GeSi3 in Cm, uniaxial [100] strain of +1.5% | LDA | directionally averaged hole effective mass (harmonic mean) 0.173 mₑ
Hf2NbMoN4 in P3m1, under biaxial strain of +1.6% in the (0001) plane | LDA | electronic DOS in a window of about ±0.2 eV centered on the Fermi energy 0.483 states/eV per atom | strain-induced change in total energy 8.663 meV per atom | average in-plane stress (tensile positive) 7.860 GPa